Computed values

gas-phase dissociative ionization e⁻ + Cu(nacnac)(PH3) → Cu(nacnac)⁺ + PH3 + 2 e⁻, nacnac: N,N'-dimethyl-2,4-pentanediiminato by PBE0-D3(BJ)//ωB97X-D3(BJ) (remark: not checked against measurements) -> thermochemical threshold E$_{th}$(0 K) 7.77 eV
electron-induced loss of a singly charged hydrogen cation from gas-phase NbH$_{2}$ leaving neutral NbH and 2 free electrons by CCSD(T)//ωB97X-D3(BJ) (remark: not checked against measurements) -> thermochemical threshold E$_{th}$(0 K) 16.32 eV
gas-phase ion-pair formation e⁻ + (SiMeCl2)2 → CH3SiCl2SiCl2CH2⁺ (rearranged) + H⁻ + e⁻, parent molecule: 1,1,2,2-tetrachloro-1,2-dimethyldisilane by ωB97M-V//ωB97X-D3(BJ) (remark: not checked against measurements) -> thermochemical threshold E$_{th}$(0 K) 9.23 eV
the gas-phase dissociative electron attachment e⁻ + CF3I → CF2I⁻ + F by CCSD(T)//ωB97X-D3(BJ) (remark: not checked against measurements) -> thermochemical threshold E$_{th}$(0 K) 2.63 eV
gas-phase dissociative ionization e⁻ + Ru(allyl)Br(CO)2 → Ru(allyl)Br(CO) + CO⁺ + 2 e⁻ by r2SCAN-D4//ωB97X-D3(BJ) (remark: not checked against measurements) -> thermochemical threshold E$_{th}$(0 K) 15.25 eV
gas-phase ion-pair formation e⁻ + AlH(OMe)2 → Al(OMe)2⁺ + H⁻ + e⁻ by r2SCAN-D4//ωB97X-D3(BJ) (remark: not checked against measurements) -> thermochemical threshold E$_{th}$(0 K) 9.78 eV
electron-induced loss of a singly charged iodine cation from gas-phase RuI(CO)$_{2}$ leaving neutral Ru(CO)$_{2}$ and 2 free electrons by r2SCAN-D4//ωB97X-D3(BJ) (remark: not checked against measurements; includes a large, rough spin-orbit shift) -> thermochemical threshold E$_{th}$(0 K) 13.33 eV
gas-phase dissociative ionization e⁻ + IrMeCl3 → IrMeCl2⁺ + Cl + 2 e⁻ by ωB97M-V//ωB97X-D3(BJ) (remark: not checked against measurements; a ground state's spin is unsure) -> thermochemical threshold E$_{th}$(0 K) 11.72 eV
fragmentation of a free MnBr molecule into Mn⁺ + Br⁻ by inelastic electron scattering by B2GP-PLYP-D3(BJ)//ωB97X-D3(BJ) (remark: not checked against measurements) -> thermochemical threshold E$_{th}$(0 K) 6.98 eV
the gas-phase dissociative ionization e⁻ + tBu-amd → CH3C(N)NC(CH3)3 + tBu⁺ + 2 e⁻, parent molecule: the neutral radical of the N,N'-di-tert-butylacetamidinato ligand by PBE0-D3(BJ)//ωB97X-D3(BJ) (remark: not checked against measurements) -> thermochemical threshold E$_{th}$(0 K) 9.41 eV
gas-phase dissociative ionization e⁻ + SiF(OEt) → SiF + OEt⁺ (rearranged) + 2 e⁻ by CCSD(T)//ωB97X-D3(BJ) (remark: not checked against measurements) -> thermochemical threshold E$_{th}$(0 K) 11.33 eV
electron-induced loss of a singly charged chlorine cation from gas-phase PFCl$_{2}$ leaving neutral PFCl and 2 free electrons by ωB97M-V//ωB97X-D3(BJ) (remark: not checked against measurements) -> thermochemical threshold E$_{th}$(0 K) 16.52 eV
gas-phase dissociative ionization e⁻ + Mo(acac)2 → Mo(acac)⁺ + acac + 2 e⁻, acac: acetylacetonato by PBE0-D3(BJ)//ωB97X-D3(BJ) (remark: not checked against measurements) -> thermochemical threshold E$_{th}$(0 K) 10.76 eV
the gas-phase dissociative ionization e⁻ + i-Si4H10 → SiH(SiH3)2 + SiH3⁺ + 2 e⁻ by B2GP-PLYP-D3(BJ)//ωB97X-D3(BJ) (remark: not checked against measurements) -> thermochemical threshold E$_{th}$(0 K) 11.13 eV
gas-phase dissociative ionization e⁻ + ZrCpF3 → ZrCpF2 + F⁺ + 2 e⁻ by B2GP-PLYP-D3(BJ)//ωB97X-D3(BJ) (remark: not checked against measurements) -> thermochemical threshold E$_{th}$(0 K) 23.81 eV
the gas-phase dissociative ionization e⁻ + P(OMe) → P + OCH3⁺ (rearranged) + 2 e⁻ by r2SCAN-D4//ωB97X-D3(BJ) (remark: not checked against measurements) -> thermochemical threshold E$_{th}$(0 K) 10.63 eV
the gas-phase dissociative ionization e⁻ + NiF(dmap) → NiF + dmap⁺ (rearranged) + 2 e⁻, dmap: 1-dimethylamino-2-propoxo by PBE0-D3(BJ)//ωB97X-D3(BJ) (remark: not checked against measurements) -> thermochemical threshold E$_{th}$(0 K) 9.51 eV
gas-phase ion-pair dissociation e⁻ + CuHCl → CuH⁺ + Cl⁻ + e⁻ by CCSD(T)//ωB97X-D3(BJ) (remark: not checked against measurements) -> thermochemical threshold E$_{th}$(0 K) 8.34 eV
gas-phase dissociative electron attachment e⁻ + SiF4(NHMe2) → SiF4⁻ + HNMe2 by B2GP-PLYP-D3(BJ)//ωB97X-D3(BJ) (remark: not checked against measurements) -> thermochemical threshold E$_{th}$(0 K) 0.92 eV
the gas-phase dissociative ionization e⁻ + RuCpH → RuCp + H⁺ + 2 e⁻ by r2SCAN-D4//ωB97X-D3(BJ) (remark: not checked against measurements) -> thermochemical threshold E$_{th}$(0 K) 16.85 eV
gas-phase dissociative electron attachment e⁻ + ZnMe2(NHMe2) → ZnMe(NHMe2)⁻ (as loosely held pieces) + CH3 by PBE0-D3(BJ)//ωB97X-D3(BJ) (remark: not checked against measurements) -> thermochemical threshold E$_{th}$(0 K) 2.41 eV
gas-phase ion-pair formation e⁻ + GaMe2(tBu) → GaMe2⁻ + tBu⁺ + e⁻ by PBE0-D3(BJ)//ωB97X-D3(BJ) (remark: not checked against measurements) -> thermochemical threshold E$_{th}$(0 K) 8.41 eV
gas-phase ion-pair dissociation e⁻ + SnClI$_{2}$ → SnClI⁺ + I⁻ + e⁻ by B2GP-PLYP-D3(BJ)//ωB97X-D3(BJ) (remark: not checked against measurements) -> thermochemical threshold E$_{th}$(0 K) 7.17 eV
gas-phase dissociative ionization e⁻ + AlH2(NEtMe2) → AlH(NEtMe2)⁺ + H + 2 e⁻ by ωB97M-V//ωB97X-D3(BJ) (remark: not checked against measurements) -> thermochemical threshold E$_{th}$(0 K) 8.51 eV
gas-phase dissociative electron attachment e⁻ + Al(NEt2) → Al⁻ + NEt2 by r2SCAN-D4//ωB97X-D3(BJ) (remark: not checked against measurements) -> thermochemical threshold E$_{th}$(0 K) 2.89 eV
electron-induced dipolar dissociation of gaseous Mo(CO)3(PF3) into Mo(CO)3⁺ and PF3⁻ by PBE0-D3(BJ)//ωB97X-D3(BJ) (remark: not checked against measurements) -> thermochemical threshold E$_{th}$(0 K) 9.78 eV
gas-phase reaction e + TaCl → Cl⁺ + Ta + 2e by r2SCAN-D4//ωB97X-D3(BJ) (remark: not checked against measurements; a ground state's spin is unsure; an atom's spin-orbit lowering may be too small) -> thermochemical threshold E$_{th}$(0 K) 17.47 eV
electron-attachment-induced cleavage of vapor-phase MoHF$_{4}$ into neutral MoF$_{4}$ and the atomic hydrogen anion by PBE0-D3(BJ)//ωB97X-D3(BJ) (remark: not checked against measurements) -> thermochemical threshold E$_{th}$(0 K) 1.08 eV
electron-induced loss of a singly charged fluorine cation from gas-phase AsF$_{2}$Br leaving neutral AsFBr and 2 free electrons by CCSD(T)//ωB97X-D3(BJ) (remark: not checked against measurements) -> thermochemical threshold E$_{th}$(0 K) 22.06 eV
gas-phase ion-pair dissociation e⁻ + InCl$_{2}$(AsH$_{3}$) → InCl(AsH$_{3}$)⁺ + Cl⁻ + e⁻ by r2SCAN-D4//ωB97X-D3(BJ) (remark: not checked against measurements) -> thermochemical threshold E$_{th}$(0 K) 6.90 eV
reaction Mo(CO)3(g) + e⁻ → Mo(CO)2⁻(g) + CO(g) by CCSD(T)//ωB97X-D3(BJ) (remark: not checked against measurements) -> thermochemical threshold E$_{th}$(0 K) 1.10 eV
gas-phase dissociative electron attachment e⁻ + AuMe(PF3) → Au(PF3)⁻ + CH3 by ωB97M-V//ωB97X-D3(BJ) (remark: not checked against measurements) -> thermochemical threshold E$_{th}$(0 K) 1.43 eV